First-principles data

Calculations on Rb4SSe (P4/mmm) (+0.5% biaxial strain in the (001) plane) with r2SCAN meta-GGA yield a ΔE vs. the undeformed cell of 0.192 meV per atom and a mean in-plane stress (negative in compression) of 0.149 GPa.